Compound & Space group & Case & Functional & Remark & Result \\
\hline
LaO6PtSb & P312, #149 & - & vdW-DF-C09 & doubtful: it includes the strain energy of another functional's geometry & formation energy from the elements -1.84 eV atom⁻¹ \\
Mg2ScPd9 & R-3m & at 16 GPa & DFT (PBEsol) & - & average DOS within approximately ±0.4 eV of the Fermi level 0.601 states/eV per atom \\
LuTaO4 & Cmc21 & +3% uniaxial strain along [001] & DFT (r2SCAN) & - & largest Ta–ligand distance in the first coordination shell 2.166 Å; average strain perpendicular to the loading direction -0.651 % \\
C18H16N2O4 & P-1, #2 & -1% biaxial strain in the (100) plane & HSE06+D3 & - & largest C–ligand distance in the first coordination shell 1.474 Å \\